DFT results

| Crystal | System | Functional | Shortest bond from adsorbate N to surface Ni [Å] |
|---|---|---|---|
| adsorbed NH₃ on bare Ni(111) | associative (non-dissociative) adsorption at 1.20 nm⁻² | RPBE | 2.07 |